Formula  Symmetry  Theory  Remark  Largest atom-resolved magnetic moment [μ_B]  J_s [T]  Energy of the lowest non-ferromagnetic order relative to the ferromagnetic state [meV per magnetic atom]
Ce2Sr2O5  Pbam  r²SCAN  the magnetic order is undecided  0.91  0.15  0.0